Calculated properties

Within HSE06+SOC, hole transport in K<sub>2</sub>PdF<sub>6</sub> (space group P-3m1) (remark: The holes are so heavy that they may hop rather than move in bands, which the calculation assumes) is found to have a 900 K Seebeck coefficient when doped to 1e+18 carriers per cubic centimeter of 863 uV/K, a 900 K Seebeck coefficient when doped to 1e+19 carriers per cubic centimeter of 664 uV/K, a 900 K Seebeck coefficient when doped to 1e+20 carriers per cubic centimeter of 466 uV/K and a 900 K Seebeck coefficient when doped to 1e+21 carriers per cubic centimeter of 266 uV/K.
NdTl<sub>3</sub> (space group Pm-3m) was studied in r2SCAN, where its total e–ph coupling constant equals 0.57, its share of the total EPC constant due to the three lowest-frequency phonon branches equals 30 %, its superconducting transition temperature neglecting 4f magnetic moments equals 1.0 K, its T<sub>c</sub> (anisotropic gap, no 4f moments) equals 1.1 K, its superconducting transition temperature from the McMillan equation without 4f moments equals 1.2 K and its T<sub>c</sub> (Allen-Dynes, no 4f moments) equals 1.2 K.
KHoP<sub>4</sub>O<sub>12</sub> (space group C2/c) (T = 600 K) was studied in r2SCAN, where its κ<sub>lat</sub> equals 1.0 W/(m K), its monoisotopic lattice thermal conductivity equals 1.0 W/(m K), its polycrystalline lattice thermal conductivity (100 nm grain size) equals 1.0 W/(m K), its phononic thermal diffusivity equals 0.38 mm²/s, its isochoric volumetric heat capacity equals 2.73 MJ/(m³ K) and its heat-capacity-weighted relative anharmonic linewidth (% of phonon frequency) equals 7.8.
MnIn<sub>2</sub>F<sub>6</sub> (space group P-1) was studied in r2SCAN+U, where its RMS atomic displacement (F, a axis, 298 K) equals 0.124 angstrom, its rms displacement of F along the b axis at 298 K equals 0.122 angstrom and its square root of the c-axis mean-square displacement (MSD) of F at 298 K equals 0.128 angstrom.
Bi2 Cs3 K2 Rb1 (space group P3m1) (at 300 K) was studied in r2SCAN+rVV10, where its cubic-to-harmonic force ratio in percent at classical thermal displacements equals 26, its percent of heat-carrying phonon scattering due to four-phonon processes equals 15 and its off-diagonal contribution to lattice thermal conductivity in percent equals 19.
Sc2VO4(AsO4) (space group I-4m2) was studied in r2SCAN, where its averaged Sc self-IFC equals 195 N/m, its averaged V self-IFC equals 820 N/m, its averaged As self-IFC equals 792 N/m and its averaged O self-IFC equals 265 N/m.
Within r2SCAN, HoRh<sub>2</sub>B<sub>2</sub>C (space group I4/mmm) is found to have a Tc for a Coulomb pseudopotential of 0.10 with 4f moments neglected of 0.96 K and a Tc for a Coulomb pseudopotential of 0.16 with 4f moments neglected of 0.16 K.
Hole transport in Hg<sub>3</sub>SeS<sub>2</sub> (space group Cc) was studied in r2SCAN+SOC (remark: The undoped crystal's own electrons and holes change the coefficient by 10 μV/K or more up to 10¹⁹ per cm³ at 300 K, up to 10²⁰ at 600 K and up to 10²⁰ at 900 K, and the second set's often at heavier doping and lower temperature too. Those values, of which some even have their sign reversed, hang on the overlap, and on giving electrons and holes the same relaxation time. r2SCAN can close a real gap), where its 600 K Seebeck coefficient when doped to 1e+18 carriers per cubic centimeter equals -33 uV/K, its 600 K Seebeck coefficient when doped to 1e+19 carriers per cubic centimeter equals 20 uV/K, its 600 K Seebeck coefficient when doped to 1e+20 carriers per cubic centimeter equals 208 uV/K and its 600 K Seebeck coefficient when doped to 1e+21 carriers per cubic centimeter equals 95 uV/K.
SrMgPd (space group Pnma) was studied in r2SCAN, where its plasma energy ħω_p along a equals 4.0 eV, its ħω_p,b equals 4.4 eV and its c-axis plasma frequency equals 3.5 eV.
BaF3 (space group Pmmn) was studied in r2SCAN, where its averaged Ba self-IFC equals 102 N/m and its averaged F self-IFC equals 59 N/m.
Within r2SCAN, Mg<sub>3</sub>Si<sub>4</sub>O<sub>10</sub>(O<sub>2</sub>) (space group Cc) is found to have a refractive index n for polarisation along θ = 9° from z, φ = 0° from x of 1.533, a refractive index n for polarisation along θ = 81° from z, φ = 180° from x of 1.571 and a n<sub>b</sub> of 1.573.
NdCoAl<sub>4</sub> (space group Pmma) was studied in r2SCAN, where its Tc for a Coulomb pseudopotential of 0.10 with 4f moments neglected equals 0.00 K and its Tc for a Coulomb pseudopotential of 0.16 with 4f moments neglected equals 0.00 K.
tetragonal Co2ErB2 (space group I4/mmm) was studied in r2SCAN, where its Drude plasma frequency equals 4.6 eV, its Fermi velocity v<sub>F</sub> (rms) equals 0.55 ×10⁶ m/s, its logarithmic average phonon frequency ω<sub>log</sub> equals 30 meV, its ħω̄_2 equals 42 meV, its λ⟨ω²⟩ equals 440 meV² and its λ-weighted median phonon energy equals 32 meV.
Within r2SCAN+SOC, holes in InGeO3 (space group P-31m) is found to have a 900 K Seebeck coefficient when doped to 1e+18 carriers per cubic centimeter of 736 uV/K, a 900 K Seebeck coefficient when doped to 1e+19 carriers per cubic centimeter of 538 uV/K, a 900 K Seebeck coefficient when doped to 1e+20 carriers per cubic centimeter of 342 uV/K and a 900 K Seebeck coefficient when doped to 1e+21 carriers per cubic centimeter of 160 uV/K.
KSi (space group I4<sub>1</sub>/acd) was studied in r2SCAN, where its vibrational free energy at 50 K equals 30 meV per atom, its vibrational free energy at 100 K equals 25 meV per atom, its vibrational free energy at 200 K equals 3 meV per atom, its vibrational free energy at 298 K equals -30 meV per atom, its vibrational free energy at 600 K equals -174 meV per atom and its vibrational free energy at 1000 K equals -423 meV per atom.
Within r2SCAN, LiNbO<sub>2</sub> (space group R3m) is found to have a 1D u<sub>rms</sub>(Li) at 298 K of 0.120 angstrom, a 1D u<sub>rms</sub>(Nb) at 298 K of 0.048 angstrom and a 1D u<sub>rms</sub>(O) at 298 K of 0.065 angstrom.
Within r2SCAN, Er<sub>3</sub>GaS<sub>6</sub> (space group Cmc2<sub>1</sub>) is found to have a largest electro-optic tensor element r<sub>ij</sub> of 2.54 pm/V, a maximum n³r of 38.7 pm/V and a maximum electro-optic figure of merit n³r/ε (ε along the field) of 3.06 pm/V.
Within r2SCAN+SOC, NdPt3B (space group P4mm) (remark: The undoped crystal's own electrons and holes change the coefficient by 10 μV/K or more up to 10²¹ per cm³ at 300 K, up to 10²¹ at 600 K and up to 10²¹ at 900 K, and the second set's often at heavier doping and lower temperature too. Those values, of which some even have their sign reversed, hang on the overlap, and on giving electrons and holes the same relaxation time. r2SCAN can close a real gap. In the DFT code and without spin-orbit coupling, HSE06 gives these bands no gap) is found to have a S (undoped, 300 K) of -2 uV/K, a S (undoped, 600 K) of -4 uV/K and a S (undoped, 900 K) of -4 uV/K.
Within r2SCAN+SOC, n-type carriers in SmTe<sub>2</sub> (space group P4/nmm) (remark: The undoped crystal's own electrons and holes change the coefficient by 10 μV/K or more up to 10²⁰ per cm³ at 300 K, up to 10²¹ at 600 K and up to 10²¹ at 900 K, and the second set's often at heavier doping and lower temperature too. Those values, of which some even have their sign reversed, hang on the overlap, and on giving electrons and holes the same relaxation time. r2SCAN can close a real gap) is found to have a 600 K Seebeck coefficient when doped to 1e+18 carriers per cubic centimeter of 2 uV/K, a 600 K Seebeck coefficient when doped to 1e+19 carriers per cubic centimeter of 2 uV/K, a 600 K Seebeck coefficient when doped to 1e+20 carriers per cubic centimeter of 2 uV/K and a 600 K Seebeck coefficient when doped to 1e+21 carriers per cubic centimeter of 0 uV/K.
N-type carriers in L-SbOF was studied in HSE06+SOC, where its (S²σ/τ)_max at T = 300 K equals 8.1 ×10¹⁰ W/(m K² s), its (S²σ/τ)_max at T = 600 K equals 27 ×10¹⁰ W/(m K² s) and its (S²σ/τ)_max at T = 900 K equals 52 ×10¹⁰ W/(m K² s).
Ti<sub>2</sub>VO<sub>3</sub>(PO<sub>4</sub>) (space group P1) was studied in r2SCAN+U and HSE06 (remark: signs depend on the cell's orientation), where its d31 coefficient equals 2.8 pC/N, its d32 coefficient equals -2.5 pC/N, its d33 coefficient equals 2.7 pC/N, its d34 coefficient equals 1.6 pC/N, its d35 coefficient equals -8.6 pC/N and its d36 coefficient equals -4.4 pC/N.
Within r2SCAN, monoclinic GaAlO<sub>3</sub> is found to have a wavenumber shift per unit pressure of the highest-lying mode of 4.6 cm-1/GPa, a mode Grüneisen parameter γ(ω<sub>max</sub>) of 1.10, a minimum mode Grüneisen parameter for frequencies at or above 50 cm-1 of -1.0 and a K<sub>0</sub> of 192 GPa.
Within HSE06+SOC, hole transport in NaAlP<sub>2</sub>S<sub>6</sub> (space group Fdd2) is found to have a 300 K Seebeck coefficient when doped to 1e+18 carriers per cubic centimeter of 753 uV/K, a 300 K Seebeck coefficient when doped to 1e+19 carriers per cubic centimeter of 555 uV/K, a 300 K Seebeck coefficient when doped to 1e+20 carriers per cubic centimeter of 356 uV/K and a 300 K Seebeck coefficient when doped to 1e+21 carriers per cubic centimeter of 154 uV/K.
Within r2SCAN, ordered Mg<sub>0.5</sub>Zn<sub>0.5</sub>S (space group Pmc2<sub>1</sub>) (T = 600 K) is found to have a phononic part of the thermal conductivity for heat flow along the crystallographic a axis of 7.3 W/(m K), a phonon thermal conductivity along b of 5.5 W/(m K) and a LTC along the c-axis of 6.2 W/(m K).